At the r2SCAN+rVV10 level, C$_{8}$H$_{6}$Cl$_{4}$CuN$_{4}$ (P2$_{1}$/c) shows an average Cu Bader charge of 1.06 e, an average C Bader charge of 0.60 e, an average N Bader charge of -1.27 e, an average H Bader charge of 0.15 e and an average Cl Bader charge of -0.42 e.
According to r2SCAN+rVV10, As$_{2}$Se$_{2}$Te (R3m) has a Pugh ratio (K/G) of 1.77, a longitudinal wave velocity of 3.44 km s⁻¹, a transverse speed of sound of 1.95 km s⁻¹, a v$_{m}$ of 2.17 km s⁻¹, a Debye temperature of 222 K and a theoretical minimum κ$_{L}$ of 0.48 W/m·K.
According to HSE, Cl$_{2}$I$_{4}$K$_{2}$Te (C2/m) has a theoretical band-gap energy of 2.02 eV.
At the r²SCAN level, Ag$_{2}$S$_{6}$ScTi$_{2}$ (P$\bar{3}$1m) shows a magnitude of e²qQ/h at the S site of 4.79 MHz and a highest S NQR frequency of 2.44 MHz.
At the r2SCAN+rVV10 shifted to the HSE06 gap level, Cs$_{2}$Cu$_{2}$S$_{4}$Zr (C222) shows a static refractive index n(0) of 2.25, an ion-clamped dielectric constant of 5.06, a refractive index at a wavelength of 589 nm of 2.37, a static electronic birefringence of 0.153, a birefringence at a wavelength of 589 nm of 0.192 and a reciprocal dispersive power of 14.
At the r²SCAN level, Cu$_{2}$PdSn$_{4}$ (R$\bar{3}$m) shows a shear modulus of 31.6 GPa, a Young's modulus E of 84.6 GPa, a negative ratio of transverse to axial strain of 0.34, a crystallographic density D$_{x}$ of 8.24 g/cm3, a hydrostatic bulk modulus of 86.7 GPa and an A^U of 0.32.
According to r²SCAN, HfS$_{5}$Sm$_{2}$ (Pnma) has a formation energy from the elements of -2.20 eV/atom.
At the r²SCAN level, Tl3PbZn2F9 (P-3m1) shows an ab-plane effective electron mass of 1.0 m_e and an electron effective mass along the c axis of 0.89 m_e.
At the r2SCAN+U+rVV10 level, TlMgFeCl5 (C2/c) shows an E(VB) − E(VB−1) in the spin channel of the valence-band maximum of 0.00 eV.
According to r2SCAN+rVV10, ordered LaSe$_{0.5}$S$_{0.5}$ (R$\bar{3}$m) has a CIELAB lightness of 59, an a* coordinate in CIELAB color space of 28, a CIELAB b* of 17 and a metric chroma C*$_{ab}$ of 33.
According to r²SCAN, CoRhZnGa (F-43m) has a shortest Co–Ga distance of 2.55 Å, a shortest Co–Zn distance of 2.55 Å and a shortest Rh–Zn distance of 2.55 Å.
According to HSE, C$_{24}$H$_{18}$BrCo$_{2}$KO$_{8}$ (P$\bar{1}$) has a theoretical band-gap energy of 3.23 eV.
According to r²SCAN, LaMg$_{4}$Ru (Pmma) has a La 5d PDOS at E$_{F}$ (states/eV/La atom) of 0.97, a La 4f PDOS at E$_{F}$ (states/eV/La atom) of 0.11 and a Ru 4d PDOS at E$_{F}$ (states/eV/Ru atom) of 0.65.
At the r²SCAN level, Au$_{4}$Ca$_{3}$P$_{2}$ (C2/m) shows a V/N of 21.4 Å³ per atom.
According to r2SCAN+rVV10, ordered Cs$_{0.5}$K$_{1.5}$S (P$\bar{4}$m2) has an energy separation ΔE to the next valence band of 0.11 eV.
At the r²SCAN level, SrZnIn4 (Cmcm) shows an average Bader volume per Sr atom of 20.7 Å³, an average Bader volume per Zn atom of 19.5 Å³ and an average Bader volume per In atom of 28.5 Å³.
According to r²SCAN, AlIrMnTi (I$\bar{4}$m2) has a cohesive energy with SOC of 5.20 eV/atom.
At the r²SCAN level, Pd$_{3}$V (Pm$\bar{3}$m) shows a CIELAB lightness of 82, an a* coordinate in CIELAB color space of -2, a CIELAB b* of 3 and a metric chroma C*$_{ab}$ of 3.
At the r2SCAN+U level, Mg30ZnCoO32 (P4/mmm) shows a Co local moment of 2.60 Bohr magnetons.
According to r²SCAN, LiSbS2 (C2/c) has a shear modulus of 17.0 GPa, a Young's modulus E of 43.2 GPa, a negative ratio of transverse to axial strain of 0.27, a crystallographic density D$_{x}$ of 3.71 g/cm3, a hydrostatic bulk modulus of 28.7 GPa and an A^U of 1.6.
According to r2SCAN+rVV10, FrSiS3 (Cc) has an E above hull of 0.0 meV per atom, a crystallographic density D$_{x}$ of 3.96 g/cm3 and a spin-orbit-corrected formation energy per atom of -1.025 eV/atom.
At the r²SCAN level, Co$_{3}$Cu$_{4}$Hf$_{2}$ (Fmmm) shows a formation energy from the elements of -0.23 eV/atom.
According to r²SCAN, MnPd$_{6}$Zn$_{5}$ (Cmmm) has a V$_{zz}$ at the Mn nucleus of -1.51 ×10²¹ V/m², a Mn quadrupolar asymmetry parameter η$_{Q}$ of 0.00, a magnitude of e²qQ/h at the Mn site of 12.0 MHz and a highest Mn NQR frequency of 3.61 MHz.
At the r2SCAN+rVV10 level, Hg$_{2}$NaO$_{4}$Os (I$\bar{4}$m2) shows a V/N of 22.4 Å³ per atom.